- InGa₄AlN₆ (space group Cm): r2SCAN a-axis length 5.595 Å, lattice parameter b 9.685 Å, lattice parameter c 5.239 Å, density ρ 5.905 g cm⁻³, mean distance to the closest neighbouring atom 1.935 Å, conventional unit-cell parameter β 90.06 °
- Sc₄PdPt₃Sb₄ (space group P4̄3m): PBEsol formation energy per atom -1.16 eV per atom